DFT results

Calculations on Hf0.5Zr0.5O2 in the tetragonal P42/nmc phase (in-plane lattice fixed to the polar phase's (011) plane at +1% biaxial strain, most stable orientation of this phase, one Hf16Zr16O64 special quasirandom structure) with DFT-LDA (remark: the same calculation in r2SCAN+rVV10 missed its lab check) yield an energy referenced to the polar Pca21 film of 57.8 meV per formula unit.
Calculations on the reaction N-H* + Si(OMe)4 → N-Si(OMe)3* + MeOH (first ligand exchange) on β-Si3N4(0001) with NH2 at 6.0 × 10¹⁴ cm⁻² and NH at 6.0 × 10¹⁴ cm⁻² (computational cell spanning 1.50 nm^2) with transition-state theory on HSE06-D3(BJ)//r2SCAN+rVV10 with a ωB97M-V cluster correction (remark: r2SCAN+rVV10 missed its lab check on barriers; a higher saddle may lie on the way) yield a decadic logarithm of the unimolecular rate constant (s⁻¹) for reaction of the adsorbed complex at 100 °C of -2.4, a decadic logarithm of the unimolecular rate constant (s⁻¹) for reaction of the adsorbed complex at 200 °C of 0.7, a decadic logarithm of the unimolecular rate constant (s⁻¹) for reaction of the adsorbed complex at 300 °C of 2.7 and a decadic logarithm of the unimolecular rate constant (s⁻¹) for reaction of the adsorbed complex at 400 °C of 4.2.